| Formula | Theory | Remark | Result |
|---|---|---|---|
| Os–AlN(101̄0) interface | r2SCAN | - | interface energy 3.78 J/m² |
| In0.375Ga0.625Sb/Al0.875Ga0.125Sb on Al0.875Ga0.125Sb(001) | HSE06+SOC | - | electron barrier from the first layer into the second 0.658 eV; hole barrier from the first layer into the second 0.503 eV; calculated first layer's gap 0.309 eV; calculated second layer's gap 1.470 eV |
| Nb3Ni on amorphous Al2O3 | r2SCAN | a learned potential made the glass | work function of the parted electrode 3.957 eV; unrelaxed work of separation 2.532 J/m² |
| interface of ZnS₀.₁₈₇₅Se₀.₄₃₇₅Te₀.₃₇₅ with ZnSe, coherently strained to (001)-oriented GaAs | HSE06+SOC | - | electron barrier from the first layer into the second -0.231 eV; hole barrier from the first layer into the second 0.586 eV; calculated first layer's gap 1.964 eV; calculated second layer's gap 2.318 eV |